Computed values

| compound | space group | case | functional | remark | result |
|---|---|---|---|---|---|
| clean Pt(111) | - | reaction [C5H14NSi]* + MoO2Cl2 → Cl* + [C5H14NSi]MoO2Cl* at a full inhibitor layer of (dimethylamino)trimethylsilane (bound by SiMe3(NMe2) → SiC5H14N* + ½ H2; 1.8 per nm²), 1.67 nm² surface unit cell, gas-phase pressure of 10 Pa | transition-state theory on r2SCAN+rVV10 | not checked against measurements; from a constrained structure, not a true saddle; the product can fall back, so it assumes a further step that takes 1 s; the top may be a constrained point on the way into the layer; with estimated vibrations | lg(r_net / s⁻¹) per site, competing pathways excluded, T = 250 °C -4.1; lg(r_net / s⁻¹) per site, competing pathways excluded, T = 400 °C -6.1; lg(r_net / s⁻¹) per site, competing pathways excluded, T = 550 °C -7.3 |
| clean (10-10)-oriented GaN surface | - | reaction Mg(C5H5)2(g) → MgC5H5* + C5H5* (dissociative adsorption; MgC5H5 goes to the N atom and C5H5 to the Ga atom) at two top atoms that surface each other across a trough (bare Ga and bare N), 1.32 nm² surface cell | rev-vdW-DF2//r2SCAN+rVV10 | not checked against measurements | reaction energy from separated reactants to product -2.23 eV |
| Σ19 (116)[1-10] symmetric tilt grain boundary in bcc Nb | - | - | r2SCAN | this method missed its lab check | grain boundary energy 1.129 J/m^2; areal excess volume 0.09 Å |
| (0001)-oriented β-Si3N4 with surface concentrations of 6.0 × 10¹⁴ NH2/cm² and 6.0 × 10¹⁴ NH/cm² | - | surface N atom (bonded to 2 H and Si, and to Ti of the adsorbate; level with the adsorbate-free surface's top heavy atom) beside intact adsorbed TiF4, coverage 0.67 × 10¹⁴ cm⁻² | r2SCAN on r2SCAN+rVV10 geometries | - | ground-state partial charge on N from Bader analysis -1.57 e; Bader charge on core-ionised N, counting the hole's positive charge -1.45 e |
| ceria (CeO2) | Fm-3m | B on Ce's site | r2SCAN | - | boron Bader net charge at a total defect charge of +3 2.42 e; boron Bader net charge at a total defect charge of -1 2.40 e |
| interstitial H near the interface of amorphous HfO2 on amorphous InGa3Zn2O8 | - | 3.4 Å into the amorphous HfO2 from interface 2, bonded to 1 O at charge +1, bonded to 2 Hf at charge -1 | r2SCAN | one site in one model; the same calculation in HSE06 missed its lab check | effective correlation energy U_eff at charge state 0 -3.00 eV |
| Si(100)-(2×1):Cl with one Cl on each dimer atom | - | etch step (*Ge)(*Si)(*SiCl)SiCl + HCl(g) → (*Ge)(*Si)SiCl2 + *SiHCl (HCl breaking the Si-Si dimer bond; Ge in place of one of the site's Si neighbours), 1.18 nm² surface cell | RPBE//r2SCAN+rVV10 | not checked against measurements | binding energy of the reactant on the surface before reaction (negative if bound) 0.05 eV; reaction energy relative to the separated reactants 0.82 eV |
| aqueous cleavage of the Si-O bond of Si(OH)2-O in the ring Si(OH)2O(SiH2O)4 (a cluster model of SiO2) by OH⁻ | - | associative attack at 1 molar etchant, with 3 more water molecules included explicitly | ωB97M-V/SMD//B3LYP-D4 | this method missed its lab check | ΔG‡(25 °C, largest rise from reactants or any earlier minimum) 61.5 kJ/mol; log10(k_Eyring/s⁻¹) per bond at 25 °C with 1 mol/L etchant 2.0; log_10 of the second-order transition-state theory rate constant per bond in M⁻¹ s⁻¹ (25 °C, dilute limit) 6.8 |
| bare Ru(0001) | - | - | r2SCAN on r2SCAN+rVV10 geometries | - | E_vac − EF 5.05 eV |
| clean Si0.75Ge0.25(001)-(2×1) strained to Si (−1.0%) | - | reaction Al (adatom) + Si (top layer) → Al (top layer) + Si (adatom) (an adatom's exchange into the top layer), 2.36 nm² surface cell | RPBE//r2SCAN+rVV10 | not checked against measurements; one random arrangement of the alloy | reaction energy ΔE 0.28 eV |
| N on P's site in free-standing monolayer phosphorene | - | - | HSE06 | - | q at EF = E_VBM + Eg/2 0.00 e; only thermodynamically stable charge state 0.00 e |
| OH-covered Cu2O(100) (5.6 bridging OH per nm²), a model for native Cu oxide | - | reaction HfCl4 → HfCl3* + Cl* at a full inhibitor layer of 3-hexyne (bound by hexyne + H* → C6H11*; 2.8 per nm²), less one molecule per cell,, 1.43 nm² supercell | optB88-vdW//r2SCAN+rVV10 | not checked against measurements | ΔEr for forming the adsorbed products from the non-interacting reactants -1.60 eV |
| o-hafnium(IV) oxide | Pca21, orthorhombic | Ag_{Hf}, chemical potentials referenced to the elemental phases | HSE06 | a hybrid suits this metal reservoir poorly; not checked against measurements | formation energy (EF = Eg/2) 10.60 eV; lowest-formation-energy charge state at midgap -3 e; formation energy in the +1 charge state with the Fermi level at the valence band maximum 13.19 eV; formation energy in the 0 charge state with the Fermi level at the valence band maximum 13.75 eV; formation energy in the -1 charge state with the Fermi level at the valence band maximum 14.89 eV; formation energy in the -2 charge state with the Fermi level at the valence band maximum 16.74 eV |
| amorphous mixed oxide of indium, gallium and zinc in the atomic proportions 2:2:1 | - | O atom (bonded to 1 In, 2 Ga and 1 Zn at 1.87 to 2.22 Å), quenched, defect-free, sample ID 5 | LAK on r2SCAN geometries | such values missed their lab check; a learned potential made the glass | NQCC C_Q for ¹⁷O -1.93 MHz |
| InGaZnO4 (amorphous, quench rate = 3 K/ps) | - | O atom (bonded to 2 In and 1 Ga; 2.57 Å from the defect) at an O vacancy (charge 0; the missing O was bonded to 3 In and 1 Zn; nearest metals In at 1.4 Å, In at 2.0 Å, In at 2.7 Å, Zn at 2.7 Å and Ga at 3.1 Å) | r2SCAN | such values missed their lab check; a learned potential made the glass; it may ionize in a larger cell; the sign means little, as η is near 1 | NQCC C_Q for ¹⁷O 4.74 MHz; electric field gradient asymmetry parameter 0.93 |
| the gas-phase reaction Zn(OiPr)2 + NH3 → Zn(NH2)(OiPr) + iPrOH | - | - | transition-state theory on CCSD(T)//PBE0-D3(BJ) | not checked against measurements; the saddle lies below the separated products; the reactants first form a complex; the barrier from the reactants' complex may be much higher | log10 of the pseudo-first-order rate coefficient (s⁻¹) at 200 °C under 100 Pa of the co-reactant 2.6; log10 of the pseudo-first-order rate coefficient (s⁻¹) at 300 °C under 100 Pa of the co-reactant 2.5; log10 of the pseudo-first-order rate coefficient (s⁻¹) at 400 °C under 100 Pa of the co-reactant 2.5 |